Calculated properties

With transition-state theory on rev-vdW-DF2//r2SCAN+rVV10, we obtain for the reaction O-H* + RuO4 → O-RuO3(OH)* at a full inhibitor layer of methanesulfonic acid (bound by MeSO3H + OH* → CH3SO3* + H2O; 3.4 per nm²) on amorphous SiO2 film surface with an areal OH density of 4.1/nm² (1.45 nm² cell, gas at 10 Pa) (remark: not checked against measurements; one patch of a glass that a learned potential made; the slab has a lower form; with estimated vibrations) a log10 of the rate constant of the reaction from the adsorbed state in s⁻¹ (250 °C) of -6.7.